DFT results

Calculations on a CaTiO3-based perovskite alloy with 1 La on the Ca sublattice and 1 Sc on the Ti sublattice per 8 formula units (one quasi-random cell, stress-free, space group P1, pseudocubic axes a ≤ b ≤ c, single domain at 0 K and fixed strain) with LDA (remark: the same calculation in r2SCAN+rVV10 missed its lab check; the perovskite cell's tilts and polarity may come from its cation order; functionals disagree on how polar it is; the cell is polar, so this may be a frozen ferroelectric's response; r2SCAN+rVV10 overestimates undoped CaTiO3's permittivity) yield an isotropic average of the static dielectric tensor of 240, a static relative permittivity along the a axis of 202, a static relative permittivity along the b axis of 341 and a c-axis static κ of 178.
With HSE, we obtain for Sc- and Mo-codoped o-HfO2 (Pca2₁), Sc at 12.5% and Mo at 6.25% of the cation sublattice (stress-free, one quasi-random Hf26Sc4Mo2O64 cell) a one third of the trace of the static dielectric tensor at fixed strain of 22.9, a κ along the long axis a (static, fixed strain) of 18.6, a clamped static relative permittivity along b of 25.1 and a static dielectric constant along the polar c axis at fixed strain of 25.1.
Calculations on a perovskite SrZrO3 supercell of 8 formula units with 1 Zr replaced by Zn and another 2 by Nb (lowest arrangement found, stress-free, space group P-1, pseudocubic axes a ≤ b ≤ c, single domain at 0 K and fixed strain) with LDA (remark: the same calculation in r2SCAN+rVV10 missed its lab check) yield an isotropic average of the static dielectric tensor of 42.3, a static relative permittivity along the a axis of 39.8, a static relative permittivity along the b axis of 44.9 and a c-axis static κ of 42.1.
Calculations on Sn-doped m-Hf0.5Zr0.5O2 (P21/c), 6.25 cat% Sn (clamped to the polar phase's (111) plane at +2% biaxial strain, in its own lowest orientation, one quasi-random Hf15Zr15Sn2O64 cell) with r2SCAN+rVV10 (remark: not checked against measurements) yield a one third of the trace of the static dielectric tensor at fixed strain of 19.5, a static permittivity normal to the film at fixed strain, with its long axis at about 55° to the film's normal, its twofold axis at about 55° to the film's normal and the normal within its obtuse angle of 20.1, an average high-frequency dielectric constant ε_∞ of 4.86, a smallest principal component of the clamped static dielectric tensor of 16.7, a second-largest principal static permittivity at constant strain of 20.3 and a highest principal static k value at fixed strain of 21.5.
Calculations on monoclinic (P21/c) HfO2 with Ca on 6.25% of the cation sites and Nb on 12.5% of the cation sites (stress-free, one quasi-random Hf26Nb4Ca2O64 cell) with r2SCAN+rVV10 yield a one third of the trace of the static dielectric tensor at fixed strain of 18.7, a smallest principal component of the clamped static dielectric tensor of 15.1, a second-largest principal static permittivity at constant strain of 19.7 and a highest principal static k value at fixed strain of 21.4.
Calculations on a CaTiO3-based perovskite alloy with 1 Na on the Ca sublattice and 1 Nb on the Ti sublattice per 8 formula units (one quasi-random cell, stress-free, space group P1, pseudocubic axes a ≤ b ≤ c, single domain at 0 K and fixed strain) with r2SCAN+rVV10 with PBEsol's Born charges and ε∞ (remark: this method missed its lab check; the perovskite cell's tilts and polarity may come from its cation order; the cell is polar, so this may be a frozen ferroelectric's response; its force constants are noisier than usual; r2SCAN+rVV10 overestimates undoped CaTiO3's permittivity) yield an isotropic average of the static dielectric tensor of 200, a static relative permittivity along the a axis of 168, a static relative permittivity along the b axis of 344 and a c-axis static κ of 87.2.
Calculations on tetragonal (P42/nmc) Hf0.5Zr0.5O2 with Pr on 6.25% of the cation sites and compensating vacancies on 1.56% of the O sites (stress-free, one quasi-random Hf15Zr15Pr2O63 cell) with GGA-PBEsol (remark: the same calculation in r2SCAN+rVV10 missed its lab check; the tetragonal cell is distorted, and is tetragonal only on average) yield a one third of the trace of the static dielectric tensor at fixed strain of 52.8, a smallest principal component of the clamped static dielectric tensor of 23.4, a second-largest principal static permittivity at constant strain of 53.3 and a highest principal static k value at fixed strain of 81.8.
With r2SCAN+rVV10, we obtain for the P21/c monoclinic phase of HfO2 with K dopants at 6.25% of cation sites and charge-neutralizing O vacancies at 4.69% of sites (stress-free, one quasi-random Hf30K2O61 cell) a one third of the trace of the static dielectric tensor at fixed strain of 16.7, a smallest principal component of the clamped static dielectric tensor of 14.3, a second-largest principal static permittivity at constant strain of 17.9 and a highest principal static k value at fixed strain of 18.0.
With r²SCAN, we obtain for monoclinic (P21/c) ZrO2 with Al on 6.25% of the cation sites and H on 3.12% of the anion sites (stress-free, one quasi-random Zr30Al2O62H2 cell) a one third of the trace of the static dielectric tensor at fixed strain of 19.4, a smallest principal component of the clamped static dielectric tensor of 16.3, a second-largest principal static permittivity at constant strain of 20.0 and a highest principal static k value at fixed strain of 22.0.
Calculations on tetragonal (P42/nmc) Hf0.5Zr0.5O2 co-doped with 6.25 at.% La and 6.25 at.% Ta (cation basis) (clamped to the polar phase's (001) plane at +2% biaxial strain, in its own lowest orientation, one quasi-random Hf14Zr14La2Ta2O64 cell) with LDA (remark: the same calculation in r2SCAN+rVV10 missed its lab check; the tetragonal cell is distorted, and is tetragonal only on average) yield a one third of the trace of the static dielectric tensor at fixed strain of 19.9, a static permittivity normal to the film at fixed strain, with its fourfold axis in the film's plane of 22.3, a smallest principal component of the clamped static dielectric tensor of 14.7, a second-largest principal static permittivity at constant strain of 21.0 and a highest principal static k value at fixed strain of 24.1.
With r2SCAN+rVV10 with PBEsol's Born charges and ε∞, we obtain for a (110) superlattice of perovskite SrTiO3 and SrZrO3 (3 and 1 cation planes in turn, stress-free, space group P21, pseudocubic axes a ≤ b, single domain at 0 K and fixed strain) (remark: this method missed its lab check; the cell is polar, so this may be a frozen ferroelectric's response; omits the quantum motion that keeps real SrTiO3 non-polar) an isotropic average of the static dielectric tensor of 84.9, a static ε_r normal to the layers of 87.1, a static relative permittivity along the a axis of 117, a static relative permittivity along the b axis of 99.9 and a c-axis static κ of 38.3.
With HSE, we obtain for tetragonal (P42/nmc) ZrO2 co-doped with 6.25 at.% Ge and 6.25 at.% Ce (cation basis) (stress-free, one quasi-random Zr28Ge2Ce2O64 cell) (remark: the same calculation in r2SCAN+rVV10 missed its lab check) a one third of the trace of the static dielectric tensor at fixed strain of 32.0, a smallest principal component of the clamped static dielectric tensor of 30.1, a second-largest principal static permittivity at constant strain of 30.3 and a highest principal static k value at fixed strain of 35.8.
Calculations on the tetragonal (P42/nmc) phase of Hf0.25Zr0.75O2 doped with Ga on 12.5% of cation sites, with 3.12% of the O sites vacant for charge compensation (stress-free, one quasi-random Zr21Hf7Ga4O62 cell) with LDA (remark: the same calculation in r2SCAN+rVV10 missed its lab check; the tetragonal cell is distorted, and is tetragonal only on average) yield a one third of the trace of the static dielectric tensor at fixed strain of 32.7, a smallest principal component of the clamped static dielectric tensor of 24.5, a second-largest principal static permittivity at constant strain of 29.0 and a highest principal static k value at fixed strain of 44.7.
Calculations on polar orthorhombic (Pca21) HfO2 with Ba on 6.25% of the cation sites and Nb on 12.5% of the cation sites (stress-free, one quasi-random Hf26Nb4Ba2O64 cell) with LDA yield a one third of the trace of the static dielectric tensor at fixed strain of 24.4, a κ along the long axis a (static, fixed strain) of 22.3, a clamped static relative permittivity along b of 26.9 and a static dielectric constant along the polar c axis at fixed strain of 23.9.
With GGA-PBEsol, we obtain for ZrO2 in the tetragonal P42/nmc structure with Y replacing 6.25% of the cations and H replacing 3.12% of the anions (stress-free, one quasi-random Zr30Y2O62H2 cell) (remark: the same calculation in r2SCAN+rVV10 missed its lab check) a one third of the trace of the static dielectric tensor at fixed strain of 46.5, a smallest principal component of the clamped static dielectric tensor of 20.9, a second-largest principal static permittivity at constant strain of 57.3 and a highest principal static k value at fixed strain of 61.4.
Calculations on Hf0.25Zr0.75O2:Sc (Pca2₁, 12.5% cation-site substitution, 3.12% of O sites vacant for charge balance) (stress-free, one quasi-random Zr21Hf7Sc4O62 cell) with LDA (remark: the polar phase is strongly distorted) yield a one third of the trace of the static dielectric tensor at fixed strain of 31.7, a κ along the long axis a (static, fixed strain) of 22.0, a clamped static relative permittivity along b of 28.7 and a static dielectric constant along the polar c axis at fixed strain of 44.4.
Calculations on the anatase polymorph of TiO2 with substitution of 1 Ti by Lu and 1 O by F in every 16 formula units (lowest arrangement found, stress-free, space group Pmm2, the ideal anatase cell's axes a ≤ b, single domain at 0 K and fixed strain) with LDA (remark: the same calculation in r2SCAN+rVV10 missed its lab check; functionals disagree on whether it's polar; the cell is polar, so this may be a frozen ferroelectric's response) yield an isotropic average of the static dielectric tensor of 54.6, a static relative permittivity along the a axis of 46.4, a static relative permittivity along the b axis of 92.4 and a c-axis static κ of 25.1.
Calculations on rock-salt MgO:Ga with 4 Ga substituting for Mg and 2 Mg vacancies, 16 formula units (lowest arrangement found, stress-free, space group C2/m, pseudocubic axes a ≤ b ≤ c, single domain at 0 K and fixed strain) with GGA-PBEsol (remark: the same calculation in r2SCAN+rVV10 missed its lab check; r2SCAN+rVV10 misses the rise in permittivity seen in real (Be,Mg)O films) yield an isotropic average of the static dielectric tensor of 15.9, a static relative permittivity along the a axis of 11.0, a static relative permittivity along the b axis of 11.4 and a c-axis static κ of 25.1.